{"formula": "gallium nitride (GaN)", "case": "B_Ga-Mn_Ga, charge +2, spin 1, about Cs symmetry, nucleus: Ga with 4 N at 1.94 to 2.02 Å, 3.18 Å from the atom with the most spin, mean of 2 alike", "xc": "hybrid DFT (HSE06)", "C_Q(⁶⁹Ga) [MHz]": 18.3, "asymmetry parameter of the electric-field-gradient (EFG) tensor": 0.23, "net unpaired spin inside the atomic Voronoi polyhedron [electrons]": 0.006, "integrated s spin density inside the atomic PAW sphere [electrons]": 0.003, "site-projected net spin of p character (PAW sphere) [electrons]": 0.005}
{"formula": "beta-Ga2O3", "sg": "C2/m", "case": "C on O's site next to S on O's site, charge +1, spin 1/2, on the O site with 3 Ga at a mean 1.91 Å and the O site with 3 Ga at a mean 1.91 Å, about C1 symmetry, nucleus: Ga with 3 O at 1.82 to 1.88 Å and 1 C at 1.94 Å, 1.94 Å from the atom with the most spin", "xc": "PBEsol on HSE06 geometries", "remark": "this charge is never the stable one", "C_Q(⁶⁹Ga) [MHz]": -30.2, "net unpaired spin inside the atomic Voronoi polyhedron [electrons]": 0.011}